At the DFT-r2SCAN level, the lanthanum rhodium zinc germanide La3RhZn3Ge2 [P-62m, hexagonal] shows an electronic density of states near the Fermi level (within about 0.4 eV) of 0.399 states/eV per atom.
At the BEEF-vdW level, Rh substituting for Ir in Zr5Ir3 [P63/mcm] (1 in 12) shows an electronic density of states near the Fermi level (within about 0.4 eV) of 0.897 states/eV per atom.
According to rev-vdW-DF2, As incorporated on the Ge sublattice in barium rhodium germanide BaRh3Ge2 [P6/mmm, hexagonal] (substitution level 1/12) has an electronic density of states near the Fermi level (within about 0.4 eV) of 0.364 states/eV per atom.
According to r²SCAN+SOC, a neutral vacancy on the Pd sublattice (site 2 of 3) in barium scandium palladium antimonide Ba2ScPd4Sb3 [P-4m2, tetragonal] (supercell size: 30 atoms) has an electronic density of states near the Fermi level (within about 0.4 eV) of 0.540 states/eV per atom.